DFT results

DD-RSH-CAM gives an Ag-for-Hg substitution in triclinic Hg2P2O7·2H2O in P-1 (2i position, fractional coordinates 0.19, 0.23, 0.02) a charge-state transition level (+1/0) referenced to the VBM of 0.89 eV.
HSE06 predicts that a N-for-Bi substitution in cubic DyNiBi in F-43m (remark: 4f levels left out) has a charge-state transition level (0/-1) referenced to the VBM of 0.02 eV, a charge-state transition level (0/-1) under the CBM of 0.29 eV, a charge-state transition level (-1/-2) referenced to the VBM of 0.20 eV and a charge-state transition level (-1/-2) under the CBM of 0.11 eV.
r2SCAN with HSE06 band edges predicts that O vacancy in Sn2O(SO4) in P-421c (site 8e at 0.16 0.72 0.01) (remark: further charges may be stable) has a charge-state transition level (+2/0) referenced to the VBM of 1.01 eV.
r2SCAN+rVV10 with HSE06 band edges predicts that a N vacancy defect in hexagonal antiperovskite Ba3SbN (remark: further charges may be stable) has a charge-state transition level (+3/+2) referenced to the VBM of 0.30 eV, a charge-state transition level (+2/+1) referenced to the VBM of 1.22 eV, a charge-state transition level (+2/+1) under the CBM of 0.21 eV and a charge-state transition level (+1/0) referenced to the VBM of 1.43 eV.
r2SCAN with HSE06 band edges predicts that the Cu interstitial in cubic K3P6N11 in P4_132 has a charge-state transition level (+1/-1) referenced to the VBM of 3.69 eV and a charge-state transition level (+1/-1) under the CBM of 1.71 eV.
r2SCAN with HSE06 band edges gives interstitial Cd in Cd2ZnS3 in Imm2 (remark: further charges may be stable) a charge-state transition level (+2/+1) referenced to the VBM of 2.25 eV, a charge-state transition level (+2/+1) under the CBM of 0.12 eV, a charge-state transition level (+1/0) referenced to the VBM of 2.34 eV and a charge-state transition level (+1/0) under the CBM of 0.03 eV.
r2SCAN with HSE06 band edges predicts that a S-for-O substitution in α-ZnP2O6 in C2/c (Wyckoff site 8f, x = 0.12, y = 0.07, z = 0.66) (remark: further charges may be stable) has a charge-state transition level (+3/+2) referenced to the VBM of 0.05 eV.
HSE06 predicts that the H interstitial in orthorhombic Sc2TeS2 in Immm has a charge-state transition level (+1/-1) referenced to the VBM of 1.30 eV and a charge-state transition level (+1/-1) under the CBM of 0.23 eV.
DD-RSH-CAM gives O vacancy in Ca5Si2O8(CO3) in P21/c (site 4e at 0.03 0.15 0.62) (remark: further charges may be stable) a charge-state transition level (+2/0) referenced to the VBM of 5.01 eV and a charge-state transition level (+2/0) under the CBM of 3.54 eV.
DD-RSH-CAM predicts that a S vacancy defect in rhombohedral CdAlSbS in R3m has a charge-state transition level (+2/0) referenced to the VBM of 0.24 eV and a charge-state transition level (+2/0) under the CBM of 1.02 eV.
HSE06 predicts that a S-for-P substitution in rhombohedral B6P in R-3m has a charge-state transition level (+1/0) referenced to the VBM of 1.75 eV, a charge-state transition level (+1/0) under the CBM of 1.47 eV, a charge-state transition level (0/-1) referenced to the VBM of 2.88 eV and a charge-state transition level (0/-1) under the CBM of 0.34 eV.
HSE06 gives a substitutional N atom in diamond cubic Si in Fd-3m a charge-state transition level (+1/0) referenced to the VBM of 0.34 eV, a charge-state transition level (+1/0) under the CBM of 0.81 eV, a charge-state transition level (0/-1) referenced to the VBM of 0.90 eV and a charge-state transition level (0/-1) under the CBM of 0.25 eV. Experiment gives Si (Fd-3m) a defect level below the conduction band of 0.19 eV (for N, donor) and a defect level below the conduction band of 45 meV (for N, donor, 1s(A1) ground state).
HSE06 gives antisite F on the Bi sublattice in monoclinic Ca2BiF in P2_1/c (remark: further charges may be stable) a charge-state transition level (+2/+1) referenced to the VBM of 0.65 eV, a charge-state transition level (+2/+1) under the CBM of 0.91 eV, a charge-state transition level (+1/0) referenced to the VBM of 1.21 eV and a charge-state transition level (+1/0) under the CBM of 0.35 eV.
HSE06 gives a Co-for-C substitution in 3C-SiC in F-43m (remark: further charges may be stable) a charge-state transition level (+1/0) referenced to the VBM of 2.19 eV.
PBE0 predicts that a complex of a Cl-for-O substitution and a Hf-for-Al substitution in α-Al2O3 in R-3c has a charge-state transition level (+2/+1) referenced to the VBM of 6.41 eV.
DD-RSH-CAM gives a Ge-for-Ta substitution in B-Ta2O5 (remark: further charges may be stable) a charge-state transition level (+1/0) referenced to the VBM of 1.69 eV, a charge-state transition level (+1/0) under the CBM of 4.02 eV, a charge-state transition level (0/-1) referenced to the VBM of 2.06 eV and a charge-state transition level (0/-1) under the CBM of 3.64 eV.
HSE06 gives a complex of a Si-for-Al substitution and the H interstitial in rhombohedral perovskite LaAlO3 (remark: Si_Al–H_i(+2) is lower with its parts further apart) a charge-state transition level (+2/0) referenced to the VBM of 4.06 eV and a charge-state transition level (+2/0) under the CBM of 1.41 eV.
r2SCAN with HSE06 band edges gives a Nb-for-Zr substitution in hexagonal SrZr6O2F22 in P6_3mc (6c lattice site at (0.17, 0.83, 0.38) in reduced coordinates) (remark: The perfect crystal gains by a distortion that a defect or a carrier set off in another calculation, so it is probably unstable at 0 K, and these numbers are for the undistorted form) a charge-state transition level (+1/0) referenced to the VBM of 4.53 eV, a charge-state transition level (+1/0) under the CBM of 2.24 eV and a charge-state transition level (0/-1) under the CBM of 0.80 eV.
HSE06 gives a Ti interstitial in triclinic Mg4TiN4 in P-1 a charge-state transition level (+4/+3) referenced to the VBM of 1.06 eV, a charge-state transition level (+4/+3) under the CBM of 1.73 eV, a charge-state transition level (+3/+2) referenced to the VBM of 1.86 eV and a charge-state transition level (+3/+2) under the CBM of 0.92 eV.
HSE06 predicts that an O-for-Sb substitution in cubic Y3Cu3Sb4 in I-43d has a charge-state transition level (+1/0) referenced to the VBM of 0.38 eV, a charge-state transition level (+1/0) under the CBM of 0.25 eV, a charge-state transition level (0/-1) referenced to the VBM of 0.49 eV and a charge-state transition level (0/-1) under the CBM of 0.14 eV.
HSE06 predicts that a Zn vacancy defect in hexagonal Rb2Zn2AsP in P-6m2 (Wyckoff position 1f (2/3, 1/3, 0.5)) has a charge-state transition level (-1/-2) referenced to the VBM of 1.09 eV and a charge-state transition level (-1/-2) under the CBM of 0.09 eV.
HSE06 predicts that P on Mo's site in 2H-MoS2 in P63/mmc (remark: further charges may be stable; this method failed its lab check on such levels) has a charge-state transition level (0/-1) referenced to the VBM of 0.40 eV and a charge-state transition level (0/-1) under the CBM of 0.93 eV.
r2SCAN+rVV10 with HSE06 band edges predicts that a Cl vacancy defect in monoclinic Cd2AsCl2 in P2_1/c (crystallographic site 4e, x/a = 0.42, y/b = 0.2, z/c = 0.92) has a charge-state transition level (-1/-3) referenced to the VBM of 1.71 eV and a charge-state transition level (-1/-3) under the CBM of 0.20 eV.
r2SCAN with HSE06 band edges predicts that a vanadium-for-Mg substitution in beta-MgSO4 has a charge-state transition level (+3/+2) referenced to the VBM of 0.15 eV, a charge-state transition level (+3/+2) under the CBM of 7.69 eV, a charge-state transition level (+2/+1) referenced to the VBM of 1.40 eV, a charge-state transition level (+2/+1) under the CBM of 6.44 eV, a charge-state transition level (+1/0) referenced to the VBM of 3.46 eV and a charge-state transition level (+1/0) under the CBM of 4.38 eV.
HSE06 gives an I-for-Se substitution in trigonal TlPt2Se3 in P-3m1 a charge-state transition level (+1/0) referenced to the VBM of 0.70 eV and a charge-state transition level (+1/0) under the CBM of 0.29 eV.
DD-RSH-CAM predicts that Sb vacancy in ZnSnSbAs in Cc has a charge-state transition level (0/-1) referenced to the VBM of 0.14 eV and a charge-state transition level (0/-1) under the CBM of 0.45 eV.
HSE06 gives interstitial H in RhSbS3 in Pnma (remark: further charges may be stable) a charge-state transition level (+1/-1) referenced to the VBM of 1.13 eV and a charge-state transition level (+1/-1) under the CBM of 0.11 eV.
DD-RSH-CAM gives S vacancy in AlPS4 in P-42c a charge-state transition level (+1/0) referenced to the VBM of 1.19 eV, a charge-state transition level (+1/0) under the CBM of 3.56 eV, a charge-state transition level (0/-2) referenced to the VBM of 3.38 eV and a charge-state transition level (0/-2) under the CBM of 1.36 eV.
r2SCAN with HSE06 band edges predicts that a Mn-for-Pb substitution in triclinic Na4PbO4 in P-1 (remark: further charges may be stable) has a charge-state transition level (+2/+1) referenced to the VBM of 0.39 eV.
r2SCAN with HSE06 band edges gives a W-for-Nb substitution in double perovskite Ba2TmNbO6 (remark: further charges may be stable; 4f levels left out) a charge-state transition level (+1/0) referenced to the VBM of 3.57 eV and a charge-state transition level (+1/0) under the CBM of 0.92 eV.
r2SCAN with HSE06 band edges gives an Al interstitial in tetragonal GaAlP2 in P-4m2 (remark: further charges may be stable) a charge-state transition level (+3/+1) referenced to the VBM of 0.74 eV and a charge-state transition level (+3/+1) under the CBM of 1.54 eV.
HSE06 predicts that an As vacancy defect in cubic Ga4SbAs3 in P-43m has a charge-state transition level (+1/-1) referenced to the VBM of 0.33 eV and a charge-state transition level (+1/-1) under the CBM of 0.53 eV.